Calculated properties

[ωB97X-D3(BJ)] gas-phase proton-transfer reaction Ta(CH3)3Cl2 + CH3SH → Ta(CH3S)(CH3)2Cl2 + CH4: new Ta–S bond length in the first product = 2.36 angstrom, Mayer bond order of the first product's new tantalum–sulfur bond = 1.22, Hirshfeld charge of Ta in the first product = 0.62 e, interatomic distance R(H-C) of the newly created bond in the second product = 1.10 angstrom, BO_Mayer(H–C) of the new bond in product 2 = 1.00